Task: estimate the PBEsol result for trigonal ordered PbS0.8Te0.2 (#156).
Answer: lowest optical phonon at the zone centre (negative if imaginary) 10.22 cm⁻¹

Q: What does PET-OMat-S (machine-learned potential) give for tetragonal W2P (#140)?
A: The lowest optical phonon at the zone centre (negative if imaginary) is 85.21 cm⁻¹.

Task: estimate the PBEsol result for triclinic MgIn2SeS2Te (#1).
Answer: lowest optical phonon at the zone centre (negative if imaginary) 61.34 cm⁻¹

Q: What does PBEsol give for delta-tungsten carbide (+2.4% uniaxial strain along [0001], other dimensions held)?
A: The lowest optical phonon at the zone centre (negative if imaginary) is 532.6 cm⁻¹.